Simulation summary

crystal & system & functional & remark & kinetic energy of the atoms that stay (at the run's end, after 113 fs) [eV] & gain in potential energy (at the run's end, after 113 fs) [eV] & energy carried off by the damping that stands for the surrounding solid (at the run's end, after 113 fs) [eV] \\
\hline
fluorinated m-HfO$_{2}$(-111) (18.3 F/nm²) & one impact of a neutral 25 eV He atom, perpendicular incidence, target point 0.1 Å from the highest Hf, line 0.54 Å from F lying 1.8 Å above the top and 0.10 Å from Hf lying at the top, substrate at 0 K & r²SCAN molecular dynamics & one trajectory, not a mean & 2.24 & 4.82 & 0.45 \\